| Compound | Symmetry | Case | Functional | Remark | Result |
|---|---|---|---|---|---|
| RbLiCl2 | Cmcm | (100) surface, 8.2 Å film | DFT-HSE06 | - | surface energy 0.19 J/m² |
| Y5Bi4Se | I4/m | (110) surface, 20.6 Å film | DFT (LDA) | - | density of states within about 0.2 eV of the Fermi level 0.291 states/eV per atom |
| CuCd2GaTe3S | Cm, No. 8 | - | HSE12s | doubtful: it includes the strain energy of another functional's geometry | energy of mixing from CuCd2GaTe4 and CuCd2GaS4 in the I-42m structure 23.49 meV/atom |
| CuGeO3 | C2/m, No. 12 | isolated sheet, number of layers: 2 | MACE-MPA-0+D3(BJ) (machine-learned potential) | not the ground state | cleavage energy 0.59 J/m² |
| Co3RhNi4Cu6 | Pm, No. 6 | - | DFT-PBEsol | - | energy of formation 0.05 eV per atom |
| NbNi6In | P4/mmm, No. 123 | - | DFT-PBEsol | - | density of states within about 0.4 eV of the Fermi level 0.436 states/eV per atom |
| IrSn2 | Fm-3m | W substituting for Sn, 1 in 16 | GAM | - | density of states within about 0.4 eV of the Fermi level 0.388 states/eV per atom |
| RhZn8 | I4/mmm | (110) surface, 11.5 Å film | DFT-PBEsol | - | surface energy 1.25 J/m² |
| FePd3Cu | Cmcm, No. 63 | - | DFT-PBEsol | - | bulk modulus 194 GPa |
| Cd4Se3Te | R3m | (11-20) surface, 4.4 Å film | HISS | - | calculated band gap 3.04 eV |
| TaNbW2S8 | P3m1 | neutral Li interstitial, 36-atom cell, from the pure elements | r2SCAN+rVV10 | - | defect formation energy -1.19 eV |
| (001) CsO4Br surface | I41/amd, No. 141 | 14.8 Å slab | HSE12s | - | calculated smallest direct gap 6.320 eV |
| (110) Ag2CdSiS2Se2 surface | Fmm2, No. 42 | 14.1 Å slab | DFT-PBEsol | - | ionization potential 5.87 eV |
| Mg3AuN | Pm-3m, No. 221 | neutral Au vacancy, 40-atom supercell, referenced to the pure elements | DFT-PBEsol | doubtful | defect formation energy 1.76 eV |
| CuHg2GaS4 | I-42m | - | SevenNet-0 (machine-learned potential) | - | energy of formation -0.34 eV per atom |
| (110) L21 Ni2MnIn surface | - | 8.4 Å slab | AM05 | - | density of states within about 0.2 eV of the Fermi level 0.686 states/eV per atom; spin polarisation near the Fermi level -17.52 %; largest spin moment on one atom 3.904 μB |